DFT results

| Crystal | Symmetry | Case | Method | Remark | Result | experiment |
|---|---|---|---|---|---|---|
| A15 SbV3 | - | - | PET-OMat-S (machine-learned potential) | without LO-TO splitting | highest optical phonon frequency at Γ 266 cm-1 | - |
| Cl6Pb2V | C2/m | - | rVV10 | - | lowest optical phonon frequency at Γ (imaginary shown as negative) 37.82 cm-1 | - |
| AsB3PSb | P3m1 | - | r²SCAN | - | CBM effective mass 0.32 m_0 | - |
| PbS2Se3Sn4 | Imm2 | at 3 GPa | GGA-PBEsol | - | V/N 24.4 A^3/atom | - |
| CoInIrSc | F-43m | - | SevenNet-l3i5 (machine-learned potential) | - | lowest optical phonon frequency at Γ (imaginary shown as negative) 81.39 cm-1 | - |
| Mg3S4Zn | I-42m | - | r²SCAN | - | heat of formation -1.49 eV per atom | - |
| Hg4Mg2S5Se | Cm | - | PET-OMat-S (machine-learned potential) | - | polycrystalline transverse sound velocity 1.712 km/s; ΘD (elastic) 192.9 K | - |
| rock-salt InTe | - | - | r²SCAN | - | unit-cell edge length a 6.228 Å; calculated density 6.665 g/cm^3; mean nearest-neighbour distance 3.114 Å | a = 6.154 Å (NaCl type, metastable, retained from high pressure, X-ray powder diffraction); InTe (I4/mcm): density = 6.29 g/cm³ (298 K) |